Computed values

Calculations on yttrium scandium indium nitride (YSc2InN4) (Pmm2, No. 25) with DFT (PBEsol) yield a conduction-band effective mass of 0.26 m₀.

With DFT (PBEsol), we obtain for rubidium lutetium ruthenium hydride (RbLuRuH6) (F-43m, No. 216) (remark: without LO-TO splitting) a top zone-centre optical mode of 1772 cm-1.